Calculated properties

Formula  Symmetry  System  Functional  Remark  Isotropic ²⁷Al hyperfine coupling a [MHz]  Axial ²⁷Al hyperfine coupling b (A∥ = a + 2b) [MHz]
alpha-aluminium oxide  #167  (C(Al)–Ca(Al)) defect complex, charge +1, spin 1/2, about C1 symmetry, nucleus: Al with 6 O at 1.84 to 1.97 Å, 3.85 Å from the atom with the most spin  r2SCAN on HSE06 geometries  a lower, rearranged state exists; the isotropic part lacks core polarization  10.4  3.63
wurtzite aluminium nitride  #186  (Sc(Al)–Nᵢ) defect complex, charge +1, spin 1, about Cs symmetry, nucleus: Al with 4 N at 1.86 to 1.90 Å, 4.34 Å from the atom with the most spin, mean of 2 alike  DFT-HSE06  the isotropic part lacks core polarization  3.22  0.53